DFT results

Ga4Se3S (Cm), Cm order with 50% unlike pairs
functional: DFT (LDA)
remark: doubtful: it includes the strain energy of another functional's geometry
total energy with respect to the Cm configuration with 39% unlike-atom pairs: -2.579 meV/atom